First-principles data

| crystal | space group | system | method | remark | ionization energy [eV] |
|---|---|---|---|---|---|
| tetragonal NaAuC$_2$(1 1 0) surface | P4/mmm | 13.1-Å-thick slab | HSEsol | - | 6.21 |
| InGa4AsSb4 | Cm | (010) surface, 6.5 Å film | DFT-HSE06 | - | 5.02 |
| Ge$_2$O$_3$ | - | isolated sheet | HSEsol | - | 6.65 |
| monoclinic CsAuSe$_3$(1 1 0) surface | C2/c | 11.0-Å-thick slab | DFT-PBEsol | - | 5.09 |
| Ga$_6$Te$_5$Se | - | isolated sheet | DFT-PBEsol | doubtful | 5.04 |
| orthorhombic BiInSe$_3$(1 0 0) surface | Pnma | 9.8-Å-thick slab | DFT-HSE06 | - | 6.51 |
| triclinic Si$_2$Te$_2$I | P$\bar{1}$ | isolated sheet, 1L | HSE06+D3 | - | 5.37 |
| hafnium(IV) sulfide | - | isolated sheet | DFT-HSE06 | - | 7.06 |